DFT results

r2SCAN molecular dynamics predicts that one impact of a neutral 15 eV Ar atom on (100) face of TiN with no adsorbed species (normal incidence, impact line 1.08 Å from a top N atom and 1.12 Å from a Ti atom 0.2 Å below the top, slab at 0 K) (remark: not checked against measurements; one trajectory, not a mean) has an exit energy of the reflected Ar of 3.96 eV, a fraction of incident energy retained by the reflected Ar of 26.4 %, an off-normal exit angle of the reflected Ar projectile of 16 ° and a scattering angle of reflected Ar relative to the incident direction of 164 °.
r2SCAN molecular dynamics gives one impact of a neutral 35 eV Ar atom on bare Si0.5Ge0.5(100), with buckled dimers (p(2×2)) (incident along the normal, aimed at a point 0.1 Å from the highest Si atom, on a line that passes 0.10 Å from Si 0.9 Å below the top and 1.97 Å from Ge 3.1 Å below the top, slab at 0 K) (remark: not checked against measurements; the slab is thin for this impact; one trajectory, not a mean) an exit energy of the reflected Ar of 1.75 eV, a fraction of incident energy retained by the reflected Ar of 5.0 %, an off-normal exit angle of the reflected Ar projectile of 21 ° and a scattering angle of reflected Ar relative to the incident direction of 159 °.
r2SCAN molecular dynamics predicts that one impact of a neutral 35 eV Ar atom on rearranged a-Si3N4 + F + NH system (normal incidence, aimed at a point 0.1 Å from the middle of the widest gap between the top atoms, trajectory passing 0.24 Å from H 1.7 Å below the top and 0.37 Å from N 2.5 Å below the top, slab at 0 K) (remark: not checked against measurements; the slab is thin for this impact; one trajectory, not a mean; a learned potential made the glass) has an exit energy of the reflected Ar of 3.00 eV, a fraction of incident energy retained by the reflected Ar of 8.6 %, an off-normal exit angle of the reflected Ar projectile of 22 ° and a scattering angle of reflected Ar relative to the incident direction of 158 °.